First-principles data

SnMgP₂(1 0 2) in I4̄2d | r²SCAN+rVV10 | surface formation energy 0.9 J/m2
VHf₅Sr₂₄O₃₆(1 0 1) in P1̄ | r2SCAN | surface formation energy 1.0 J/m2
Ti3P-type La₃Ge | r2SCAN | ρ 6.28 g cm⁻³ | energy relative to competing phases 11 meV per atom | E_coh 4.49 eV atom⁻¹
CuPtBa₂ in P6₃/mmc | vdW-DF-cx | magnetization M 0.0 Bohr magnetons per atom
BiKGeS₄ in P2₁/c | HSE06 | calculated smallest direct gap 2.90 eV | calculated electronic band gap E_g with SOC included 2.32 eV
YSc2N3 in P-3m1 | r2SCAN | ρ 4.91 g cm⁻³ | energy relative to competing phases 54 meV per atom | E_coh 6.48 eV atom⁻¹
Mo₇W(112̄3) in R3̄m | r2SCAN | surface formation energy 3.4 J/m2
Na3CuO2 in Ibam | r2SCAN | ρ 3.39 g cm⁻³ | energy relative to competing phases 7 meV per atom | E_coh 3.37 eV atom⁻¹
Pd₃₂Fe₃₁Si in I4/mmm | r2SCAN | formation energy from the elements -0.1 eV atom⁻¹
Ca₃SO₆ in R3̄ | HSE06 | calculated E_gap 6.0 eV
Sn₄Zr₃Er₂(0 0 1) in P2₁/c | r2SCAN | surface formation energy 1.4 J/m2
Co₁₆ZnGe₇O₃₂ in Cm | HSE06 | formation energy from the elements -1.6 eV atom⁻¹